DFT results

BaMg5Ag2 in Immm by r2SCAN => ε″ (interband, 0.5 eV) 100, ε″ (interband, 0.75 eV) 55, ε″ (interband, 1 eV) 33, ε″ (interband, 1.25 eV) 21, ε″ (interband, 1.5 eV) 16, ε″ (interband, 2 eV) 10
orthorhombic La2Pd3Ge in Fmmm by r2SCAN => formation energy from the elements -0.87 eV per atom
trigonal Sc3TiSn2C2 in P3m1 by r2SCAN => bandwidth of hyperbolic dispersion 0.14 eV, mean interband ε″ (800–2500 nm) 24
hexagonal InW3O9 in P6mm by r2SCAN+U => 400–700 nm absorption cross section per volume of a sphere in water in the small-particle limit 3.9 μm²/μm³, 700–1350 nm absorption cross section per volume of a sphere in water in the small-particle limit 20 μm²/μm³
monoclinic LiHoO2 in P2_1/c by r2SCAN => B/G 2.23, longitudinal sound velocity 5.31 km/s, transverse wave speed c_T 2.81 km/s, Debye-averaged speed of sound 3.14 km/s, θ_D 401 K, minimum phonon thermal conductivity 1.1 W/mK
monoclinic Tl3AcNp2Te6 in C2/m by r2SCAN+rVV10 => Ac-site V_zz 5.28 ×10²¹ V/m², quadrupole asymmetry parameter for actinium 0.22
TiTaAl in P63/mmc by r2SCAN => nearest-neighbour bond length d(Ti–Al) 2.65 Å, minimum Ta–Ta interatomic distance 2.73 Å
monoclinic Na2LiB5P2O14 in P2_1/m by r2SCAN shifted to the HSE06 gap => refractive index extrapolated to infinite wavelength 1.50, high-frequency dielectric constant 2.24, n(589 nm) 1.50, Δn (long-wavelength limit) 0.032, birefringence at a wavelength of 589 nm 0.033, constringence 90
orthorhombic CaSO4 in Pmn2_1 by r2SCAN => m*_DOS (electrons) 0.51 m_0, conduction-band effective DOS at 300 K 9.2e+18 cm⁻³, CB1–CB2 separation 1.03 eV, hole mass 3.5 m_0, density of states effective mass of holes 4.7 m_0, 300 K effective density of valence-band states N_V 2.5e+20 cm⁻³
PuSn2 in I41/amd by r2SCAN => mean Bader atomic volume of plutonium 23.1 Å³, mean Bader atomic volume of tin 27.8 Å³
tetragonal GdYSe2F2 in P4mm by r2SCAN => F-site V_zz -0.79 ×10²¹ V/m², quadrupole asymmetry parameter for fluorine 0.84
monoclinic KPu2O7 in Pm by r2SCAN+U => net magnetic moment μ 0.00 μB per atom
Y2Fe3Si5 in P4/mnc by r2SCAN (remark: metallic, and in good metals electrons carry most of the heat) => B/G 1.30, longitudinal sound velocity 7.16 km/s, transverse wave speed c_T 4.41 km/s, Debye-averaged speed of sound 4.87 km/s, θ_D 593 K, minimum phonon thermal conductivity 1.5 W/mK
La2Pt2Cu in Immm by r2SCAN => R(450 nm) 44 %, R(550 nm) 46 %, R(633 nm) 50 %, R(650 nm) 51 %
triclinic Ni7(PO4)6 in P-1 by r2SCAN+U => average Ni Bader charge 1.50 e, average P Bader charge 3.88 e, average O Bader charge -1.41 e
tetragonal K3ZnH5 in I4/mcm by r2SCAN => compression modulus 18 GPa